We ran r²SCAN on trigonal CaHfIrO₆ (P-31c) and found that its B/G is 2.10, its longitudinal wave velocity is 4.99 km s⁻¹, its transverse elastic wave velocity vt is 2.69 km s⁻¹, its mean acoustic wave velocity is 3.01 km s⁻¹, its ΘD is 377 K and its amorphous limit of the lattice thermal conductivity is 1.0 W/m·K.